First-principles data

According to r²SCAN, Hf3Ni2Si3 (hafnium nickel silicide) [Cmcm] has a net moment of 0.0 μB per atom.
At the r²SCAN level, intermetallic Mg2CuZn3 [R-3m] shows a net moment of 0.0 μB per atom.
At the r²SCAN level, Mg3O11Si4 [Pmma] shows a net moment of 0.0 μB per atom.
At the r2SCAN+rVV10 level, CMg3Te [Pm-3m] shows a net moment of 0.0 μB per atom.
At the r²SCAN level, Li2AcInSe4 (lithium actinium indium selenide) [I-42m] shows a net moment of 0.0 μB per atom.
At the r²SCAN level, CsGa4Sb2Si8Zr14 [Immm] shows a net moment of 0.0 μB per atom.
According to HSE, CdIn2SiP4 [Pmn21] has a net moment of 0.0 μB per atom.
At the r²SCAN level, RhBe4Ga [F-43m] shows a net moment of 0.0 μB per atom.
According to r²SCAN, intermetallic TaRu2 [I4/mmm] has a net moment of 0.0 μB per atom.
According to HSE06+D3, CuGaO2 [I-42d] has a net moment of 0.0 μB per atom.
At the r²SCAN level, N9Si4Ta3 [P-6m2] shows a net moment of 0.0 μB per atom.
According to r2SCAN+U, γ-MnO2 [C2/m] has a net moment of 0.3 μB per atom.
According to HSE, GaAl3N4 (gallium aluminum nitride) [Cmcm] has a net moment of 0.0 μB per atom.
At the r²SCAN level, Pt2Si (platinum silicide) [P-62m] shows a net moment of 0.0 μB per atom.
According to r²SCAN, Ti3NbC4 (titanium niobium carbide) [Cmmm] has a net moment of 0.0 μB per atom.
At the r2SCAN+rVV10 level, In3Ga2As5 (indium gallium arsenide) [R3m] shows a net moment of 0.0 μB per atom.